According to RPBE on rescaled r2SCAN geometries, N bound to the W vacancy in tungsten disilicide (WSi2) (space group I4/mmm) (relative to the defect-free crystal, N adjacent to 4 Si, NH3 as N source and H2 as by-product, pure W as reservoir for the removed W) (remark: not checked against measurements; vacancy energies converge slowly with the cell's size in this crystal) has a solution energy (without zero-point energy) of 4.70 eV and a solution energy (with zero-point energy from r2SCAN) of 4.30 eV.
According to r2SCAN+rVV10, ZnEt2 adsorbed on fluorinated rutile GeO2(110), with 5.6 terminal F and 5.6 bridging F per nm² (molecularly adsorbed at 0.93 per nm²) (remark: not checked against measurements; the gap nearly closes, so it's sensitive to the cell and method; depends on the slab's thickness) has an adsorption energy (negative if bound) of -0.77 eV.
According to r2SCAN meta-GGA, the C_i-H_i defect pair in molybdenum (Mo) (space group Im-3m) (108-atom host supercell) (remark: not checked against measurements; the interaction reaches far, so further shells and periodic images may matter; only an order of magnitude, with no vibrational entropy) has a log10 of the equilibrium pairing constant (the pairs' concentration over the product of the lone atoms', all per host atom, in dilute solution at 100 °C) of 1.8 and a log10 of the equilibrium pairing constant (the pairs' concentration over the product of the lone atoms', all per host atom, in dilute solution at 400 °C) of 1.3.
At the HSE06-D3(BJ)//r2SCAN+rVV10 level, the ligand transfer F* + TiCl4 → Cl* + TiFCl3, which hands Cl to a top Sc atom (originally bonded to 5 F; already with 2 Cl in place of as many F) on ScF3(100) at its fivefold site (1.62 nm² cell) (remark: not checked against measurements; other bonds change too) shows a reaction energy (from the separated reactants to the separated products) of -0.31 eV, a reaction energy (from the separated reactants to the adsorbed products, before desorption) of -0.95 eV and a desorption energy of the gaseous product of 0.64 eV.